amorphous InGaZnO4 of low density (4.75 g/cm³), O atom (of a hydroxyl; neighbours Ga at 1.89 Å (which has 4 O), In at 2.17 Å (5 O); H at 0.977 Å; 0.98 Å from the defect) at interstitial H (charge +1; as a hydroxyl; nearest metals Ga at 2.5 Å, Ga at 2.7 Å, In at 2.8 Å, Ga at 3.3 Å and Ga at 3.9 Å) / r2SCAN with half a core hole (remark: such values missed their lab check; a learned potential made the glass; includes a lasting rearrangement of the glass) / E_onset(with defect) − E_onset(without defect) for the same atom's O K-edge absorption: 1.46 eV / shift in the center of gravity of the O K-edge absorption relative to the same atom without the defect: 1.41 eV
amorphous oxide of In and Ga in the atomic ratio 3:1, O atom (neighbours Ga at 1.87 Å (which has 4 O), Ga at 1.92 Å (4 O), In at 2.33 Å (6 O), In at 2.34 Å (5 O); 2.58 Å from the defect) at an O vacancy (charge +2; the missing O was bonded to 2 In and 2 Ga; nearest metals Ga at 2.2 Å, Ga at 2.3 Å, In at 2.3 Å, In at 2.4 Å and Ga at 3.6 Å) / r2SCAN with a full core hole (remark: such values missed their lab check; a learned potential made the glass) / E_onset(with defect) − E_onset(without defect) for the same atom's O K-edge absorption: -0.25 eV / shift in the center of gravity of the O K-edge absorption relative to the same atom without the defect: -0.22 eV